First-principles data

Compound; Symmetry; Case; Method; ¹⁴N Fermi contact hyperfine constant [MHz]; b(¹⁴N) in A∥ = a + 2b [MHz]; Quadrupolar coupling constant CQ for nitrogen-14 [MHz]; Quadrupolar asymmetry parameter ηQ; Site spin magnetisation (Voronoi-cell integration) [electrons]; s-orbital spin population in the atom's PAW sphere [electrons]
beta-Si3N4; P63/m; B on Si's site next to P on Si's site, charge +1, spin 1/2, about C1 symmetry, nucleus: N with 1 B at 1.71 Å and 2 Si at 1.82 Å, with the most spin; HSE; 31.8; 36.3; 3.20; 0.12; 0.730; 0.021